Relaxed structures from a DFT study of Te on As's site at the Ga core of the perfect 60° dislocation in GaAs (F-43m)

They can include metastable forms and reference structures, such as a clean host or a free molecule. Learned potentials proposed many of the starting structures, and made any amorphous part.

The defect in the dipole's cell (As287Ga288Te, charge +1), relaxed in r2SCAN:
576
Lattice="18.9511 -19.7375 -0.8986 22.6495 19.7375 0.508 0 0 16.0337" pbc="T T T"
As 24.803 -0.424 -0.23
As 22.999 -3.71 0.01
Ga 18.329 -2.88 -0.003
Ga 25.29 -2.853 0.011
Ga 23.174 -6.173 0.141
As 16.096 -3.756 0.085
As 20.653 -16.86 0.212
Ga 23.032 -16.03 0.208
As 23.189 -13.563 0.237
As 25.596 -10.289 0.231
Ga 20.928 -9.453 0.223
As 20.871 -6.993 0.163
As 27.92 -6.953 0.206
Ga 16.266 -6.195 0.224
Te 30.35 -3.403 0.159
Ga 16.143 -16.023 0.27
As 16.283 -13.573 0.329
Ga 25.552 -12.78 0.252
Ga 18.587 -12.737 0.267
As 18.625 -10.283 0.268
Ga 27.94 -9.477 0.271
Ga 30.291 -6.211 0.281
Ga 14.07 -9.479 0.387
As 14.011 -7.058 0.391
Ga 11.644 -3.02 0.418
As 11.138 -0.646 0.385
As 11.786 -10.287 0.513
Ga 33.2 -2.659 0.525
Ga 9.475 -6.37 0.623
As 7.162 -7.05 0.727
As 9.471 -3.989 0.746
As 40.442 -0.433 0.667
As 33.561 -0.242 0.742
Ga 35.975 0.48 0.696
As 36.479 2.894 0.84
Ga 5.175 -2.858 0.878
Ga 1.213 0.443 1.05
Ga 32.138 3.977 1.011
Ga 34.447 7.047 0.963
As 5.713 -0.442 1.075
Ga 8.138 0.326 1.068
As 8.825 2.739 1.139
As 29.901 3.114 1.147
As 32.132 6.363 1.062
Ga 27.561 7.078 1.243
Ga 29.814 10.282 1.166
Ga 11.356 3.441 1.265
As 11.315 5.995 1.25
Ga 13.65 6.911 1.327
As 13.659 9.436 1.276
As 27.522 9.496 1.259
Ga 25.335 13.589 1.342
Ga 25.436 3.752 1.416
As 18.403 6.152 1.408
As 25.311 6.194 1.355
Ga 20.708 6.983 1.404
As 20.669 9.445 1.378
Ga 16.004 10.259 1.35
Ga 22.974 10.283 1.353
As 23.03 12.739 1.383
As 16.077 12.752 1.357
Ga 18.44 13.558 1.4
As 25.508 16.04 1.422
As 14.443 -0.547 1.543
As 16.249 2.833 1.461
As 23.204 2.866 1.504
Ga 18.549 3.686 1.491
As 18.642 16.022 1.464
Ga 21.017 16.868 1.469
As 21.353 -0.439 1.749
Ga 16.67 0.384 1.667
Ga 23.604 0.429 1.737
As 28.261 -0.321 1.789
As 19.511 -3.718 2.023
Ga 21.781 -2.878 1.985
As 26.558 -3.666 2.067
Ga 14.929 -2.931 2.071
Ga 30.279 0.912 2.066
Ga 19.549 -16.02 2.225
Ga 22.043 -12.736 2.242
As 22.091 -10.27 2.23
Ga 24.42 -9.46 2.227
As 17.419 -7.014 2.228
As 24.381 -6.981 2.162
Ga 19.695 -6.172 2.159
Ga 26.705 -6.15 2.201
As 17.212 -16.878 2.262
As 19.714 -13.563 2.264
Ga 15.186 -12.726 2.348
As 29.115 -10.33 2.297
Ga 17.485 -9.459 2.277
As 31.489 -6.916 2.339
Ga 28.836 -2.709 2.27
As 15.201 -10.293 2.377
Ga 12.87 -6.265 2.413
As 12.748 -3.853 2.401
Ga 10.64 -9.52 2.54
Ga 33.874 -6.14 2.454
As 10.614 -7.123 2.599
As 34.079 -3.651 2.563
Ga 36.513 -2.854 2.592
As 36.996 -0.422 2.694
Ga 39.378 0.428 2.683
Ga 6.075 -6.208 2.756
Ga 8.462 -3.098 2.793
Ga 32.58 0.747 2.801
As 6.16 -3.778 2.857
Ga 35.47 3.798 2.868
As 35.543 6.217 2.946
As 2.28 -0.415 3.049
As 33.176 3.099 2.984
As 9.049 -0.731 3.094
Ga 4.657 0.434 3.078
As 5.21 2.861 3.109
Ga 7.657 3.613 3.139
Ga 30.997 7.12 3.09
As 30.965 9.519 3.148
Ga 28.759 3.91 3.17
As 7.76 6.106 3.163
As 28.718 6.315 3.229
Ga 10.139 6.875 3.235
As 12.666 2.701 3.307
As 24.112 9.459 3.35
Ga 12.491 10.283 3.269
Ga 26.394 10.307 3.28
As 26.427 12.741 3.33
Ga 13.145 0.23 3.426
As 26.59 2.93 3.427
Ga 14.984 3.631 3.422
As 14.877 6.118 3.355
As 21.879 6.163 3.413
Ga 17.204 6.962 3.399
Ga 24.157 7.012 3.363
As 17.18 9.441 3.365
Ga 19.51 10.262 3.382
As 19.577 12.729 3.403
Ga 21.907 13.566 3.398
Ga 24.444 16.89 3.443
As 19.76 2.86 3.52
Ga 22.031 3.708 3.493
As 22.108 16.023 3.465
As 17.892 -0.446 3.719
Ga 20.148 0.413 3.712
Ga 27.023 0.522 3.741
As 24.812 -0.427 3.781
As 22.996 -3.71 4.022
Ga 18.328 -2.88 4.006
Ga 25.29 -2.864 4.034
As 16.096 -3.756 4.093
As 20.654 -16.859 4.221
Ga 23.033 -16.027 4.217
As 23.192 -13.56 4.246
As 25.604 -10.279 4.241
Ga 20.926 -9.454 4.232
As 20.869 -6.994 4.171
As 27.95 -6.928 4.221
Ga 16.266 -6.195 4.232
Ga 23.173 -6.173 4.152
As 30.329 -3.433 4.217
Ga 16.134 -16.03 4.279
As 16.28 -13.578 4.337
Ga 25.555 -12.772 4.261
Ga 18.584 -12.74 4.276
As 18.624 -10.285 4.276
Ga 27.949 -9.453 4.282
Ga 30.282 -5.999 4.29
Ga 14.07 -9.479 4.396
As 14.011 -7.058 4.4
Ga 11.644 -3.02 4.426
As 11.138 -0.646 4.393
As 11.786 -10.286 4.522
Ga 32.892 -2.71 4.52
Ga 9.475 -6.371 4.631
As 7.162 -7.05 4.735
As 40.443 -0.434 4.679
Ga 35.935 0.457 4.707
As 9.471 -3.989 4.754
As 33.516 -0.301 4.754
As 36.469 2.877 4.85
Ga 5.175 -2.858 4.887
Ga 32.138 3.978 5.021
Ga 34.447 7.047 4.972
As 5.714 -0.442 5.084
Ga 8.138 0.326 5.077
Ga 1.213 0.444 5.06
As 8.825 2.739 5.148
As 32.132 6.364 5.071
As 29.905 3.11 5.152
Ga 29.815 10.282 5.174
Ga 11.356 3.442 5.274
As 11.315 5.995 5.26
Ga 13.651 6.91 5.338
Ga 27.561 7.078 5.251
As 13.661 9.433 5.293
As 27.523 9.496 5.268
Ga 25.435 3.754 5.425
As 18.402 6.153 5.417
As 25.31 6.196 5.364
Ga 20.707 6.984 5.413
As 20.669 9.445 5.387
Ga 16.004 10.265 5.361
Ga 22.973 10.283 5.361
As 23.03 12.739 5.392
As 16.068 12.756 5.371
Ga 18.433 13.555 5.41
Ga 25.335 13.589 5.351
As 25.509 16.04 5.432
As 16.248 2.833 5.47
As 23.204 2.865 5.512
Ga 18.548 3.687 5.499
As 18.65 16.018 5.487
Ga 21.021 16.867 5.484
As 14.442 -0.546 5.551
Ga 16.668 0.385 5.675
Ga 23.605 0.428 5.741
As 21.353 -0.438 5.757
As 28.269 -0.348 5.783
As 19.509 -3.718 6.032
Ga 21.779 -2.879 5.995
As 26.592 -3.655 6.069
Ga 14.928 -2.931 6.079
Ga 28.931 -2.762 6.143
Ga 30.268 0.907 6.083
Ga 19.546 -16.021 6.233
As 22.092 -10.269 6.238
Ga 24.421 -9.456 6.234
As 17.418 -7.015 6.236
As 24.383 -6.978 6.17
Ga 19.694 -6.172 6.167
Ga 26.705 -6.136 6.198
As 17.208 -16.88 6.27
As 19.713 -13.563 6.272
Ga 22.043 -12.735 6.251
As 29.117 -10.322 6.304
Ga 17.484 -9.46 6.286
As 31.474 -6.886 6.317
Ga 15.185 -12.727 6.356
As 15.2 -10.294 6.385
Ga 12.87 -6.265 6.422
As 12.747 -3.853 6.409
Ga 10.64 -9.52 6.549
Ga 33.852 -6.12 6.465
As 34.018 -3.634 6.522
As 10.614 -7.123 6.608
Ga 36.462 -2.855 6.584
As 36.981 -0.428 6.7
Ga 39.367 0.426 6.689
Ga 6.076 -6.208 6.764
Ga 8.463 -3.097 6.801
Ga 32.571 0.74 6.802
As 6.162 -3.778 6.865
Ga 35.468 3.795 6.874
As 33.175 3.092 6.992
As 35.542 6.215 6.954
As 9.05 -0.731 7.103
As 2.281 -0.415 7.058
Ga 4.658 0.435 7.087
As 5.211 2.863 7.117
Ga 7.657 3.616 7.147
Ga 30.996 7.12 7.099
Ga 28.759 3.907 7.173
As 7.761 6.109 7.171
As 28.718 6.313 7.236
Ga 10.139 6.883 7.243
As 30.965 9.519 7.156
As 12.666 2.701 7.316
Ga 12.484 10.314 7.268
Ga 26.394 10.306 7.288
As 26.428 12.741 7.338
Ga 13.145 0.23 7.435
As 26.593 2.922 7.43
Ga 14.985 3.631 7.432
As 14.878 6.118 7.365
As 21.879 6.163 7.421
Ga 17.204 6.964 7.408
Ga 24.156 7.014 7.371
As 17.18 9.443 7.374
As 24.112 9.46 7.358
Ga 19.509 10.263 7.392
As 19.574 12.729 7.412
Ga 21.906 13.565 7.407
As 19.759 2.86 7.528
Ga 22.03 3.708 7.499
As 22.11 16.022 7.477
Ga 24.445 16.89 7.453
As 17.891 -0.447 7.726
Ga 20.146 0.414 7.718
Ga 27.03 0.508 7.729
As 24.813 -0.428 7.784
As 23.003 -3.708 8.025
Ga 18.325 -2.88 8.012
Ga 25.303 -2.864 8.024
As 16.093 -3.756 8.101
As 20.652 -16.859 8.228
Ga 23.032 -16.027 8.225
As 25.606 -10.277 8.248
Ga 20.927 -9.454 8.24
As 20.869 -6.993 8.179
As 27.954 -6.921 8.221
Ga 16.265 -6.196 8.24
Ga 23.172 -6.171 8.156
As 30.334 -3.432 8.197
Ga 16.131 -16.032 8.287
As 16.279 -13.579 8.345
As 23.192 -13.559 8.254
Ga 25.555 -12.77 8.269
Ga 18.584 -12.74 8.284
As 18.624 -10.286 8.284
Ga 27.949 -9.444 8.287
Ga 30.292 -5.99 8.288
Ga 14.07 -9.479 8.404
As 14.011 -7.059 8.408
Ga 11.645 -3.02 8.434
As 11.138 -0.646 8.402
As 11.786 -10.287 8.53
Ga 32.879 -2.727 8.516
Ga 9.475 -6.37 8.639
As 7.162 -7.05 8.744
As 40.437 -0.435 8.683
Ga 35.924 0.453 8.713
As 9.471 -3.989 8.763
As 33.509 -0.31 8.757
Ga 5.178 -2.858 8.895
As 36.467 2.873 8.857
Ga 32.139 3.977 9.027
Ga 34.446 7.047 8.979
As 5.716 -0.442 9.092
Ga 8.139 0.327 9.085
Ga 1.21 0.444 9.067
As 32.132 6.363 9.079
As 8.826 2.741 9.156
As 29.903 3.112 9.16
Ga 29.815 10.282 9.183
Ga 11.357 3.444 9.282
As 11.315 5.998 9.267
Ga 13.649 6.919 9.343
Ga 27.562 7.077 9.258
As 13.656 9.445 9.292
As 27.523 9.495 9.276
Ga 25.435 3.755 9.423
As 18.403 6.153 9.425
As 25.31 6.196 9.369
Ga 20.708 6.984 9.421
As 20.669 9.444 9.395
Ga 16 10.272 9.367
Ga 22.974 10.282 9.37
As 23.03 12.737 9.4
As 16.062 12.763 9.374
Ga 18.426 13.559 9.417
Ga 25.336 13.588 9.36
As 25.512 16.039 9.439
As 16.249 2.832 9.478
As 23.203 2.866 9.518
Ga 18.548 3.687 9.507
As 18.626 16.023 9.48
Ga 21.006 16.867 9.486
As 14.443 -0.547 9.56
Ga 16.669 0.384 9.683
Ga 23.602 0.428 9.739
As 21.351 -0.438 9.761
As 28.266 -0.347 9.782
As 19.506 -3.719 10.037
Ga 21.774 -2.879 9.993
As 26.588 -3.655 10.069
Ga 14.929 -2.931 10.088
Ga 28.928 -2.762 10.107
Ga 30.267 0.908 10.083
Ga 19.545 -16.021 10.24
As 22.092 -10.27 10.246
Ga 24.421 -9.457 10.24
As 17.418 -7.015 10.244
As 24.382 -6.979 10.175
Ga 19.693 -6.172 10.174
Ga 26.703 -6.136 10.194
As 17.208 -16.88 10.278
As 19.713 -13.563 10.28
Ga 22.043 -12.736 10.258
As 29.117 -10.322 10.309
Ga 17.484 -9.46 10.293
As 31.474 -6.886 10.323
Ga 15.185 -12.727 10.364
As 15.2 -10.294 10.393
Ga 12.87 -6.265 10.43
As 12.748 -3.853 10.418
Ga 33.852 -6.12 10.473
As 34.016 -3.634 10.527
Ga 10.64 -9.52 10.557
As 10.614 -7.123 10.616
Ga 36.462 -2.855 10.589
As 36.982 -0.428 10.703
Ga 39.368 0.426 10.695
Ga 6.076 -6.208 10.773
Ga 8.463 -3.098 10.81
Ga 32.571 0.74 10.8
As 6.162 -3.778 10.874
Ga 35.467 3.795 10.88
As 33.174 3.092 10.999
As 35.542 6.215 10.962
As 9.051 -0.73 11.111
As 2.281 -0.415 11.063
Ga 4.658 0.435 11.094
As 5.211 2.863 11.124
Ga 30.997 7.12 11.106
Ga 7.657 3.616 11.155
Ga 28.761 3.908 11.181
As 7.761 6.109 11.179
As 28.719 6.313 11.245
Ga 10.139 6.883 11.25
As 30.965 9.519 11.164
As 12.667 2.701 11.324
Ga 12.484 10.314 11.274
Ga 26.395 10.306 11.297
As 26.428 12.74 11.347
Ga 13.145 0.23 11.443
As 26.589 2.935 11.433
Ga 14.985 3.631 11.438
As 14.878 6.118 11.369
As 21.88 6.163 11.43
Ga 17.204 6.965 11.415
Ga 24.158 7.011 11.379
As 17.179 9.444 11.378
As 24.112 9.458 11.367
Ga 19.509 10.263 11.398
As 19.574 12.729 11.416
Ga 21.905 13.565 11.413
As 19.76 2.86 11.536
Ga 22.032 3.708 11.507
As 22.109 16.022 11.475
Ga 24.444 16.89 11.457
As 17.892 -0.447 11.735
Ga 20.148 0.413 11.725
Ga 27.013 0.526 11.709
As 24.805 -0.425 11.786
As 22.986 -3.712 12.026
Ga 18.329 -2.88 12.021
Ga 25.276 -2.863 12.006
As 16.096 -3.756 12.111
As 20.654 -16.859 12.236
Ga 23.033 -16.027 12.232
Ga 20.926 -9.455 12.247
As 20.868 -6.994 12.187
As 27.95 -6.928 12.221
Ga 16.266 -6.195 12.249
Ga 23.171 -6.175 12.161
As 30.331 -3.432 12.175
Ga 16.134 -16.03 12.295
As 23.192 -13.56 12.262
Ga 25.555 -12.772 12.277
Ga 18.584 -12.74 12.292
As 18.623 -10.286 12.293
As 25.604 -10.279 12.255
Ga 27.949 -9.453 12.293
Ga 30.281 -5.997 12.286
As 16.279 -13.578 12.353
Ga 14.07 -9.479 12.412
As 14.011 -7.058 12.417
Ga 11.645 -3.02 12.443
As 11.138 -0.645 12.411
As 11.786 -10.286 12.538
Ga 32.893 -2.709 12.519
Ga 9.475 -6.371 12.648
As 40.443 -0.434 12.688
Ga 35.939 0.457 12.719
As 7.162 -7.05 12.753
As 9.472 -3.989 12.772
As 33.52 -0.301 12.759
Ga 5.175 -2.858 12.903
As 36.468 2.877 12.864
Ga 32.14 3.979 13.033
Ga 34.447 7.048 12.987
As 5.714 -0.442 13.1
Ga 8.138 0.326 13.093
Ga 1.214 0.444 13.073
As 32.133 6.364 13.087
As 8.825 2.74 13.164
As 29.904 3.115 13.171
Ga 29.815 10.282 13.191
Ga 11.356 3.442 13.29
As 11.315 5.995 13.274
Ga 13.651 6.911 13.349
Ga 27.562 7.077 13.267
As 13.661 9.434 13.292
As 27.523 9.495 13.285
Ga 25.436 3.751 13.438
As 18.403 6.153 13.432
As 25.312 6.193 13.38
Ga 20.708 6.984 13.429
As 20.669 9.445 13.403
Ga 16.003 10.267 13.374
Ga 22.973 10.282 13.378
As 23.03 12.738 13.407
As 16.067 12.76 13.379
Ga 18.432 13.556 13.423
Ga 25.335 13.588 13.367
As 25.509 16.039 13.447
As 16.249 2.833 13.486
As 23.204 2.866 13.528
Ga 18.549 3.687 13.515
As 18.647 16.02 13.474
Ga 21.02 16.868 13.489
As 14.443 -0.547 13.568
Ga 16.67 0.385 13.692
Ga 23.603 0.43 13.748
As 21.353 -0.439 13.772
As 28.243 -0.294 13.772
Ga 28.79 -2.706 13.935
As 19.511 -3.718 14.048
Ga 21.78 -2.878 14.007
As 26.53 -3.67 14.063
Ga 14.93 -2.931 14.097
Ga 30.278 0.908 14.085
Ga 19.549 -16.02 14.248
Ga 24.419 -9.461 14.248
As 24.379 -6.983 14.185
Ga 19.695 -6.172 14.184
Ga 26.703 -6.154 14.193
As 17.212 -16.877 14.285
As 19.714 -13.563 14.289
Ga 22.043 -12.737 14.266
As 22.091 -10.271 14.254
As 29.116 -10.328 14.317
Ga 17.484 -9.46 14.302
As 17.419 -7.015 14.253
As 31.49 -6.911 14.306
Ga 15.186 -12.726 14.372
As 15.2 -10.294 14.401
Ga 12.87 -6.265 14.439
As 12.748 -3.853 14.426
Ga 33.871 -6.134 14.488
As 34.068 -3.641 14.504
Ga 10.64 -9.52 14.566
As 10.614 -7.123 14.625
Ga 36.508 -2.854 14.586
As 36.997 -0.423 14.71
Ga 39.379 0.428 14.702
Ga 6.075 -6.208 14.781
Ga 8.462 -3.098 14.818
Ga 32.586 0.74 14.798
As 6.16 -3.778 14.882
Ga 35.468 3.797 14.887
As 33.173 3.095 15.007
As 35.542 6.216 14.97
As 9.05 -0.73 15.119
As 2.28 -0.415 15.073
Ga 4.657 0.435 15.102
As 5.21 2.862 15.133
Ga 30.997 7.12 15.115
Ga 7.657 3.614 15.163
Ga 28.76 3.908 15.192
As 7.76 6.106 15.187
As 30.965 9.519 15.173
As 12.666 2.701 15.332
As 28.718 6.313 15.254
Ga 10.139 6.877 15.258
Ga 12.492 10.288 15.275
Ga 26.394 10.306 15.305
Ga 14.985 3.631 15.447
As 14.877 6.118 15.379
As 21.88 6.163 15.438
Ga 17.204 6.963 15.423
Ga 24.157 7.011 15.388
As 17.18 9.442 15.387
As 24.112 9.459 15.375
Ga 19.51 10.263 15.407
As 19.577 12.729 15.425
As 26.427 12.741 15.355
Ga 21.907 13.566 15.421
Ga 13.145 0.23 15.451
As 19.76 2.86 15.545
As 26.593 2.926 15.451
Ga 22.031 3.708 15.518
As 22.108 16.023 15.487
Ga 24.443 16.89 15.467
As 17.893 -0.447 15.744
Ga 20.149 0.414 15.736
Ga 27.014 0.512 15.75
